Calculated properties

## Ca2PbI6 (space group P-31m), 2D sheet, 2-layer stack
DFT-LDA results
electron affinity χ: 3.34 eV

## Hf2ZrSnS8 (space group Pm), sheet, 1 layer
rev-vdW-DF2 results
electron affinity χ: 5.81 eV

## ordered Ta0.5Nb0.5P (010) (space group Pc), 14.1 Å thick
DFT (r2SCAN) results
electron affinity χ: 3.95 eV

## La2OS2, slab cut parallel to the (010) plane, ca. 8 Å thick, in the ordered crystal's own setting, outermost S sites occupied by Te
PBEsol+D3(BJ) results
electron affinity χ: 3.79 eV

## Sc2GeTe (11-20) (space group R3m), 4.0 Å thick
DFT (PBEsol) results
electron affinity χ: 4.00 eV

## SnGeBi2Se5 (space group Cm), (010) surface, 11.6 Å film
rSCAN results
electron affinity χ: 3.74 eV

## In2GaAl2As5 (space group Imm2), (010) surface, 6.2 Å film
r2SCAN+D4 results
electron affinity χ: 4.76 eV

## LiSn3BiTe5, slab cut parallel to the (11-20) plane, ca. 9 Å thick, in the ordered crystal's own setting, outermost Sn sites occupied by Pb
HSE03 results
electron affinity χ: 3.75 eV

## AcTlI, 2D sheet
hybrid DFT (HSE06) results
electron affinity χ: 3.32 eV

## antifluorite rubidium monoxide (110), 14.2 Å thick
hybrid DFT (HSE06) results
electron affinity χ: 0.96 eV

## BiSb3S3Te3, 2D sheet
hybrid DFT (HSE06) results
remark: doubtful
electron affinity χ: 4.44 eV

## HgZnO2 (space group R-3m), (11-20) surface, 4.8 Å film
hybrid DFT (HSE06) results
electron affinity χ: 3.58 eV

## chromium disulfide (CrS2) (space group R3m), 2D sheet, 4-layer stack
r2SCAN+D3(BJ) results
remark: doubtful
electron affinity χ: 5.21 eV

## HfSn2Se6 (space group R-3), 2D sheet, number of layers: 1
HISS results
remark: doubtful: this k-mesh is coarse for a metal
electron affinity χ: 5.58 eV

## CdF2 (space group P42/mnm), (110) surface, 7.2 Å film
r2SCAN+SOC results
electron affinity χ: 5.20 eV
measured: CdF2 (fluorite, Fm-3m): electron affinity = 4 eV (single crystal, photoemission yield)

## Cs2PoI6 (space group Fm-3m), (111) surface, 6.8 Å film
HSEsol results
electron affinity χ: 3.79 eV

## beta-tellurium trioxide (10-10), 7.2 Å thick
HISS results
electron affinity χ: 7.03 eV

## InGa2BAs4 (11-20) (space group R3m), 9.8 Å thick
hybrid DFT (HSE06) results
electron affinity χ: 3.99 eV

## FrZnI3 (010) (space group Cmc21), 14.7 Å thick
mBEEF results
electron affinity χ: 2.61 eV

## VSn2S4Se2 (space group C2/m), 2D sheet, 2-layer stack
r2SCAN+D3(BJ) results
electron affinity χ: 6.18 eV

## WSTe, 2D sheet
hybrid DFT (HSE06) results
remark: doubtful
electron affinity χ: 4.36 eV

## lutetium oxyselenide (Lu2O2Se) (space group P-3m1), (11-20) face, 5.6 Å thick
HSE12 results
electron affinity χ: 2.13 eV

## MgCd2S3 (10-10) (space group P-3m1), 13.1 Å thick
DFT (r2SCAN) results
electron affinity χ: 5.08 eV

## InTeS (010) (space group P21/c), 10.4 Å thick
PBEsol+D3(BJ) results
electron affinity χ: 4.69 eV